Crystal  Symmetry  System  Theory  Result
Hf-Cr-Zn-Cd compound Hf4Cr2ZnCd  Pmmm  SL with (m, n) = (1, 1)  MACE-MPA-0 (machine-learned potential)  bulk elastic modulus 109 GPa
Fe-Co-Zn compound FeCo2Zn  Fm-3m  -  PBEsol+DMFT  largest lasting magnetic moment of any d shell in the paramagnetic regime 2.443 Bohr magnetons; largest equal-time local magnetic moment of any d shell 2.677 Bohr magnetons
ZrSeHI  -  sheet, two layers, turned 180°, Se over H  HSE06+D3  calculated band gap 0.93 eV
In3AsSb2  F222  -  MACE-MPA-0 (machine-learned potential)  formation energy per atom 0.01 eV atom⁻¹
Nb-Cu compound Nb2Cu  I4/mcm  -  DFT (PBEsol)  DOS within ~0.4 eV of E_F 0.991 states/eV per atom
Zr2NbVC2N2  Pmm2  1 + 1 superlattice  SevenNet-0 (machine-learned potential)  formation energy per atom -0.94 eV atom⁻¹
WCr2  Fd-3m  -  DFT-LDA  DOS within ~0.4 eV of E_F 1.334 states/eV per atom
Sr-Ca-Mg-Pb compound Sr2CaMgPb2  P2_1/c  SL with (m, n) = (2, 2)  r2SCAN meta-GGA  volumetric mass density 5.465 g/cm^3; mean distance to the closest neighbouring atom 3.189 Å; length of lattice vector a 10.18 Å; b 9.340 Å; unit-cell parameter c 8.364 Å; interaxial angle β in the conventional cell 90.28 deg